We ran DFT-PBEsol on the PdSeTe (11-20) surface (P3m1) (d_slab = 3.9 Å) and found that its electron affinity is 4.1 eV. When a neutral vacant phosphorus site (site 2 of 2) in LaO8P2Y (I-4m2) (36-atom cell, chemical potentials of the pure elements) is calculated with MACE-MPA-0 (machine-learned potential) (remark: doubtful), the defect formation energy is 15.8 eV.